| formula | system | theory | remark | result |
|---|---|---|---|---|
| product complex of the vapor-phase ligand redistribution TiF4 + GeH4 → TiHF3 + GeH3F | multiplicity: singlet | PW6B95-D3(BJ)//ωB97X-D3(BJ) | not checked against measurements | H(298 K) − ΣH(free reactants, 298 K) 101.1 kJ mol⁻¹ |
| 4H-SiC(0001) with each outermost Si capped by one OH | F atom (in F5W; bonded to W; accepting an H bond from O; one of 4 alike) of the adsorbed product of the step O-H* + WF6 → O-WF5* + HF, at a coverage of 1.02/nm² | r²SCAN on r²SCAN+rVV10 geometries | an idealized termination; the product may have lower forms | ground-state Bader charge of F -0.63 e; initial-state F 1s CLS range over like atoms (max − min) 0.24 eV |